| Formula | Symmetry | Case | Method | Remark | Result |
|---|---|---|---|---|---|
| ordered In₀.₅Ga₀.₅Se | I222 | ε_[010] = -0.5%, uniaxial | GGA-PBEsol | - | strain energy Es 0.111 meV/atom; longitudinal stress in uniaxial tension (+) or compression (−) -0.224 GPa |
| Ni₃Zr | Pm3̄m | cell parameters taken from TiNi₃ | SevenNet-l3i5 (machine-learned potential) | - | polycrystalline longitudinal sound velocity 6.659 km/s; polycrystalline transverse sound velocity 2.841 km/s; Debye temperature ΘD from the average sound velocity 420.9 K |
| NiPdSi₂ | Pmc2₁ | - | r²SCAN | doubtful: the k-mesh, or the interpolation on it, may be too coarse | DOS at EF 0.300 states/eV per atom |
| CoNiO₂ | R3̄m | cell parameters taken from PtCoO₂ | GGA-PBE | doubtful | N(E) within ~0.2 eV of EF 0.567 states/eV per atom |